compound; symmetry; case; theory; remark; result
intermediate of the gas-phase ligand exchange Ni(CH2CHCH2)Cp + AlI3 → NiCpI + Al(CH2CHCH2)I2; -; singlet, with both the old and the new bonds; r2SCAN-D4//ωB97X-D3(BJ); not checked against measurements; enthalpy at 298 K relative to the separated reactants -79.9 kJ/mol
amorphous InZnO_x (In/Zn = 5/1); -; "In atom (bonded to 5 O and 1 H; to 5 O without the defect; 2.34 Å from the defect) at an O vacancy holding two H (charge 0; as two H on metals; the missing O was bonded to 3 In; nearest metals In at 2.0 Å, In at 2.1 Å, In at 2.3 Å, In at 2.8 Å and In at 3.3 Å)"; LAK on r2SCAN geometries; "such values missed their lab check, which had only other elements; a learned potential made the glass"; quadrupole coupling C_Q of ¹¹⁵In 237 MHz
NMe3 adsorbed on Co(0001), with a full layer of H in fcc hollows; -; coverage 1.19 per nm², intact; r2SCAN+rVV10; at best metastable, as a reacted form is lower in r2SCAN+rVV10; "net Bader charge on the adsorbate 0.06 e; work function change on adsorption -0.70 eV; magnitude of the adsorbate's Hirshfeld spin moment 0.03 μB"
CH₂(a) → CH(a) + H(a) on the Ru(101̄1) facet; -; -; r2SCAN+rVV10//rev-vdW-DF2; not checked against measurements; reaction energy (each species adsorbed separately) -1.02 eV
amorphous Ga₂O₃ (a-Ga₂O₃); -; Ga atom (bonded to 5 O at 1.88 to 2.05 Å) (the lower in coupling of 2 such), defect-free, quenched sample 3; DFT (r2SCAN); "such values missed their lab check; a learned potential made the glass"; "quadrupole coupling C_Q of ⁷¹Ga -13.5 MHz; field-gradient asymmetry η 0.60"
hydroxylated monoclinic HfO2(001), with 7.6 bridging OH per nm²; -; recoil ejection of OH from the surface, kick along the outward normal to the group OH as a whole, which has 2 O-Hf bonds to the surface and whose O lies 0.51 Å below the highest atom, 1.06 nm² cell at 0 K; RPBE on r2SCAN geometries; not checked against measurements; frozen-atom removal energy (to take neutral OH far away with every atom frozen) 5.45 eV
amorphous In-Ga oxide (In:Ga = 1:5); -; "Ga atom (bonded to 5 O; 3.91 Å from the defect) at interstitial H (charge -1; as a hydroxyl; nearest metals Ga at 2.4 Å, Ga at 2.4 Å, In at 2.5 Å, In at 2.6 Å and Ga at 3.0 Å)"; DFT (r2SCAN); "such values missed their lab check; a learned potential made the glass; metals trap two of the electrons, and in HSE06 such forms are almost never as stable as charge +1"; "quadrupole coupling C_Q of ⁷¹Ga 6.8 MHz; field-gradient asymmetry η 0.72"
rutile TiO₂ with 2 Ti replaced by Ga and 1 oxygen vacancy in a supercell of 8 formula units; -; lowest arrangement found, (001) film at 0% biaxial strain, space group P1, the ideal rutile cell's axes a ≤ b, single domain at 0 K and fixed strain; DFT-PBEsol; "the same calculation in r2SCAN+rVV10 missed its lab check; functionals disagree on whether it's polar; the cell is polar, so this may be a frozen ferroelectric's response; undoped rutile TiO2 comes out much too soft"; "permittivity between fields of ±1 MV/cm (normal to the film) 59.2; polarization induced by 1 MV/cm (normal to the film, in the stiffer sense) 5.07 μC/cm²; energy density stored at 1 MV/cm (normal to the film, in the stiffer sense) 2.51 J/cm³"
YSi; #63; point defect Yᵢ, in an open site, not as a dumbbell, lowest such form found; DFT (r2SCAN); -; "relaxation volume (96-site supercell) 24.7 Å³; Bader charge of the interstitial Y atom 0.65 e"
amorphous mixed oxide of indium, gallium and zinc in the atomic proportions 5:1:3; -; "O atom (bonded to 1 In, 1 Ga and 2 Zn; 3.85 Å from the defect) at interstitial H (charge -1; as a hydroxyl; nearest metals Zn at 2.4 Å, In at 2.5 Å, In at 2.6 Å, In at 2.9 Å and In at 3.1 Å)"; LAK on r2SCAN geometries; "such values missed their lab check; a learned potential made the glass; it may ionize in a larger cell; metals trap two of the electrons, and in HSE06 such forms are almost never as stable as charge +1; includes a lasting rearrangement of the glass"; quadrupole coupling C_Q of ¹⁷O -2.32 MHz
clean NiSi(010) (Pnma setting, b the shortest axis); -; "surface Si atom (bonded to 4 Ni and Si, and to O of the adsorbate; 0.1 Å above the adsorbate-free surface's top heavy atom; one of 2 alike) beside intact adsorbed O3, coverage 0.89 per nm²"; PBEsol ΔSCF on r2SCAN+rVV10 geometries; "its lab check passed, but had no case like this; the thin slab distorts; the surface is metastable, as it has a lower form; at best metastable, as a reacted form is lower"; "core-level Si 2p3/2 binding energy (from the Fermi level, calibrated to one measured line) 99.84 eV; core-level Si 2p3/2 binding-energy shift (relative to the substrate's own line) 0.08 eV"
gaseous Zn(OSiH3); -; name: (siloxo)zinc; ωB97M-V//ωB97X-D3(BJ); the ion is at best metastable; change in the cation's energy on relaxing from the neutral's geometry -0.25 eV
interstitially dissolved F at the [11̄0] symmetric tilt Σ3 (112) grain boundary in CsCl-type RhAl; -; one solute atom per 0.87 nm²; RPBE; not checked against measurements; Rice-Wang change in the work of separation per solute atom (negative if embrittling) (solute at its most stable site on either fracture surface) -3.66 eV
bare Cu(111); -; "reaction Hf(OtBu)4 → C16H35HfO4* + H* (by C-H scission; Hf(OtBu)4 = tetrakis(tert-butoxo)hafnium) at a full inhibitor layer of butylphosphonic acid (bound by BuPO3H2 → PC4H10O3* + ½ H2; 5.4 per nm²), 1.48 nm² cell"; rev-vdW-DF2//r2SCAN+rVV10; "not checked against measurements; a surface atom is drawn up, over an unknown barrier; from a constrained structure, not a true saddle"; "transition-state energy (relative to the separated reactants) 2.81 eV; activation barrier (from the adsorbed state) 3.34 eV; shift of the transition-state energy by the inhibitor (inhibited less uninhibited surface, each at its best site) 2.35 eV"
threefold-coordinated Si atom (O_3≡Si•) near the interface of SiO₂ on Si(001) (model 3); -; 3.6 Å into the amorphous SiO2 from interface 2, total charge 0, reaction: Si-H + HF → Si-F + H2; HISS; "one path at one site in one model; more than one step, with one saddle converged; not checked against measurements"; "forward barrier 1.87 eV; reverse barrier 2.77 eV"
Pca2₁ Hf₀.₅Zr₀.₅O₂ with 3.12% Zn on cation sites, compensated by vacancies on 1.56% of O sites; -; (001) film at +2% biaxial strain, one quasi-random Zr16Hf15ZnO63 cell; HSE06 on r2SCAN+rVV10 geometries; not checked against measurements; calculated band gap (counting any defect levels) 5.1 eV
amorphous SiO₂ with 4.1 OH/nm²; -; "MoCl5 adsorbed on a full inhibitor layer of methanesulfonic acid (bound by MeSO3H + OH* → CH3SO3* + H2O; 3.4 per nm²), less one molecule per cell,, 1.45 nm² cell"; transition-state theory on rev-vdW-DF2//r2SCAN+rVV10; "not checked against measurements; one patch of a glass that a learned potential made; the slab has a lower form; with estimated vibrations"; "Arrhenius activation energy of molecular desorption (400 °C) 0.77 eV; log10 of the rate constant of molecular desorption in s⁻¹ (250 °C) 10.7; log10 of the rate constant of molecular desorption in s⁻¹ (400 °C) 12.4"
GaAs; #216; γ-line for a rigid shift of 1/2[11̄0] on the (111) plane, in the shuffle set, under 3% tensile strain along the plane's normal, counting the work against that constant stress; PBEsol on r2SCAN geometries; not checked against measurements; unstable stacking fault energy (also relaxed sideways) 1061 mJ/m²
W in place of one Ru atom in the top plane of the Al/Ru-terminated RuAl(110) surface; -; -; BEEF-vdW on rescaled rev-vdW-DF2 geometries; the same calculation in rev-vdW-DF2 missed its lab check on pure metals; "substitution energy (W taken from solid W, Ru returned to solid Ru) 1.12 eV; segregation energy (from the like site 4.2 Å deep, negative if this site is favored) -0.21 eV"
Mo₂BC; #63; r2SCAN structure, axes c < a < b; LAK; the lattice has imaginary phonons at 295 K in one or more functionals; "product ρλ of resistivity and mean free path (constant mean free path, along a) 8.68 ×10⁻¹⁶ Ω m²; product ρλ of resistivity and mean free path (constant mean free path, along b) 23.1 ×10⁻¹⁶ Ω m²; product ρλ of resistivity and mean free path (constant mean free path, along c) 9.07 ×10⁻¹⁶ Ω m²; product ρλ of resistivity and mean free path (constant mean free path, from the conductivity's mean over directions) 11.2 ×10⁻¹⁶ Ω m²"
gaseous ZrCpF; -; name: (cyclopentadienyl)fluorozirconium; B2GP-PLYP-D3(BJ)//ωB97X-D3(BJ); the singlet is spin-contaminated, so the true gap is probably about twice this; electronic energy of the singlet relative to the triplet 0.15 eV
Pca2₁ HfO₂ with 3.12% Ba on cation sites, compensated by vacancies on 1.56% of O sites; -; (111) film at +2% biaxial strain, one quasi-random Hf31BaO63 cell; DFT (r2SCAN); not checked against measurements; "mean static permittivity (at fixed strain) 24.8; static permittivity normal to the film (at fixed strain) 22.7; mean optical permittivity 4.66; static permittivity along the long axis a (at fixed strain) 21.1; static permittivity along b (at fixed strain) 26.4; static permittivity along the polar axis c (at fixed strain) 27.0"
Si(111) with top-site H termination (one H per top Si atom) and 7.8 I per nm² substituted for H; -; removal of one surface atom as SiI(g), 1.15 nm² cell; HSE06//r2SCAN+rVV10; "not checked against measurements; an upper bound"; removal energy (at the easiest site found, with any ligands taken from the surface) 5.51 eV
non-crystalline AlOF; -; reaction Al(CH3)2* + F* + CH4(g) → Al(CH3)3* + HF(g) at a top Al atom (originally bonded to 4 F and 2 O), in a rebuilt form of the surface, 1.39 nm² cell; HSE06-D3(BJ)//r2SCAN+rVV10; "not checked against measurements; a state may be metastable; one site of one small amorphous model"; reaction energy of the ligand's uptake 3.75 eV
amorphous InGaO_x (In/Ga = 1/1); -; "O atom (bonded to 3 In; 3.11 Å from the defect) at interstitial H (charge -1; as a hydroxyl; nearest metals Ga at 2.6 Å, In at 2.6 Å, In at 2.6 Å, In at 2.7 Å and In at 3.2 Å)"; HSE06 on r2SCAN geometries; "such values missed their lab check; a learned potential made the glass; it may ionize in a larger cell; metals trap two of the electrons, and in HSE06 such forms are almost never as stable as charge +1; the sign means little, as η is near 1"; quadrupole coupling C_Q of ¹⁷O 3.89 MHz
gas-phase DEA reaction SiFI₃ + e⁻ → SiI₃⁻ + F; -; -; ωB97M-V//ωB97X-D3(BJ); not checked against measurements; thermochemical threshold energy at 0 K 2.83 eV
gas-phase reaction InMe2(CF3) → InMe(CF3) + Me; -; -; PBE0-D3(BJ); -; "In-C distance to the leaving ligand in the reactant 2.145 Å; total Wiberg-Mayer bond order to the leaving ligand 0.87; relaxed force constant of the bond that breaks 195 N/m; Bader charge on the leaving ligand in the reactant -0.36 e; electronic dissociation energy to unrelaxed fragments 305 kJ/mol"
Ti(NH₃)Br₄* dissociation into TiBr₄* and NH₃* on the N/Ti-terminated TiN(100) surface; -; -; harmonic transition-state theory on RPBE//rev-vdW-DF2; "a lower minimum than the products' lies just after the saddle; only an estimate, as no saddle converged"; log10 of the backward rate constant in s⁻¹ (300 °C, per site at unit coverages) 11.2
gas-phase dissociation YCl3(SMe2) → YCl2(SMe2) + Cl; -; -; B2GP-PLYP-D3(BJ)//ωB97X-D3(BJ); not checked against measurements; bond dissociation energy at 0 K 5.76 eV
a-Si₃N₄ slab terminated by NH₂ (4.3 nm⁻²) and NH (4.3 nm⁻²); -; "reaction [C11H19O2]* + Ru(tmm)(CO)3 → [C11H19O2]Ru(tmm)(CO)2* + CO (Ru(tmm)(CO)3 = tricarbonyl(trimethylenemethane)ruthenium) at a full inhibitor layer of 2,2,6,6-tetramethyl-3,5-heptanedione (enol) (bound by Hthd + NH2* → C11H19O2* + NH3; 1.7 per nm²), 1.16 nm² cell, gas at 10 Pa"; transition-state theory on optB88-vdW//r2SCAN+rVV10; "not checked against measurements; an unconfirmed saddle; its edge-sharing tetrahedra may be unusually reactive; one patch of a glass that a learned potential made; the slab has a lower form; with estimated vibrations"; "Arrhenius activation energy of the reaction from the adsorbed state (250 °C) 2.51 eV; log10 of the rate constant of the reaction from the adsorbed state in s⁻¹ (250 °C) -10.7; log10 of the reverse rate constant in s⁻¹ (250 °C) 8.4; log10 of the reaction probability per collision (250 °C) -22.8"
gas-phase bond fission of SO₂Cl₂ yielding SO₂Cl + Cl; -; -; ωB97M-V//ωB97X-D3(BJ); not checked against measurements; bond dissociation energy at 0 K 2.57 eV
hexacoordinate site on the (011̄2) face of GaF₃; -; reaction Ga* + 3 F* + Hhfac(g) → Ga vacancy + GaF2(hfac)(g) + HF(g) at a top Ga atom (originally bonded to 6 F), 2.01 nm² cell; RPBE//r2SCAN+rVV10; r2SCAN+rVV10 missed its lab check on which materials etch; overall reaction energy per atom removed 1.56 eV